formula	case	functional	remark	ionization energy [eV]
In2SeS	sheet, two layers, parallel, S over a hollow	HSE06@PBE	doubtful	6.1
Hg1 Pb1 Te2	freestanding sheet, two layers, parallel, Te over Te	DFT-LDA	doubtful	5.3
Bi2 Se1 Te2	freestanding sheet, two layers, parallel, Te over Se	DFT (PBE)	doubtful	5.8
Br1 Hf2 I1 N2	freestanding sheet, two layers, turned 180°, I over N	HSE06@PBE	doubtful	5.8
In1 S1 Sc1 Te2	freestanding sheet, two layers, turned 180°, S over a deeper Te	PBE+D3(BJ)	doubtful	4.9
C2 Nb1 Sb1	freestanding sheet	DFT-LDA	doubtful	6.1
Sb2 Sn1 Te4	freestanding sheet, two layers, parallel, Te over a deeper Te	r2SCAN meta-GGA	-	4.7
Ga1 In1 S1 Se1	freestanding sheet	r2SCAN+D3(BJ)	doubtful	6.6
WS2	sheet, two layers, turned 180°, S over W	PBE+D3(BJ)	-	5.3
O1 Tl2	freestanding sheet, two layers, turned 180°, Tl over Tl	SCAN	-	4.9
Mo1 Te2	freestanding sheet, two layers, turned 180°, Te over a hollow	MS2	-	5.0
ordered GaTe0.5Se0.5	freestanding sheet, two layers, parallel, Se over Te	PBE+D3(BJ)	doubtful	4.7
Mo1 Se2	freestanding sheet	PBE+D2	-	5.3
Bi1 Sb1 Te3	freestanding sheet	PBEsol+D3(BJ)	-	5.1
Se1 Te1 W1	freestanding sheet	HSE06@PBE	doubtful	5.4
In1 Sb1 Se2 Te1	freestanding sheet, two layers, parallel, Te over a deeper Se	RPBE+D3	doubtful	5.6